Computed values

Crystal; Space group; Functional; Formation energy [eV atom⁻¹]
SrCu3SbO5; P21; r2SCAN; -1.44
ordered Fe3Ge0.5Si0.5; P4/mmm; r2SCAN; -0.11
HfGe2N4; P2/m; r2SCAN; -0.69
LiCuZnCrO4; P2/m; r2SCAN+U; -1.77